Calculated properties

formula & case & functional & remark & result \\
\hline
Ru(0001) with a quarter monolayer of atomic oxygen adsorbed at hcp hollows in a (2×2) arrangement & surface Ru atom (bonded to H and 9 Ru; 1.2 Å below the adsorbate-free surface's top heavy atom) beside reacted HI (split into I (on Ru) and H (on Ru)), coverage = 0.99/nm2 & r²SCAN+rVV10 & other products may be lower & bond length Ru-H 1.86 Å; shortest bond length Ru-Ru 2.56 Å; longest bond length Ru-Ru 2.73 Å \\
clean RuAl(110) surface & surface Ru atom (bonded to H, 6 Al and 4 Ru; level with the adsorbate-free surface's top heavy atom; one of 2 alike) beside reacted Ru(EtCp)2 (split into C14H17Ru (on Al and Ru) and H (on Ru)), coverage = 1.00/nm2 & r²SCAN+rVV10 & other products may be lower & bond length Ru-H 1.79 Å; shortest bond length Ru-Al 2.57 Å; longest bond length Ru-Al 2.61 Å; shortest bond length Ru-Ru 2.93 Å; longest bond length Ru-Ru 3.06 Å \\